Simulation summary

- (101̄0)-oriented LuIrAl surface [P6̄2m], film thickness 12.0 Å: vdW-DF-C09 density of states within about 0.2 eV of the Fermi energy 0.709 states/eV per atom
- Ag₂SnSi₃As₆ [P1]: DFT (PBEsol) compression modulus 65 GPa
- As₂Te₅ [C2/m], neutral As on the Te site (As_Te) (2-fold site), cell size N_atoms = 35: MS-B86bl density of states within about 0.4 eV of the Fermi energy 0.253 states/eV per atom
- Sc₆TeO₁₂ [R3̄], Y substitutional on Sc (Y_Sc), 1/12 substitution: r2SCAN meta-GGA (remark: doubtful: the cell isn't fully relaxed) calculated largest gap near E_F 4.248 eV, calculated E_LUMO − E_HOMO 4.248 eV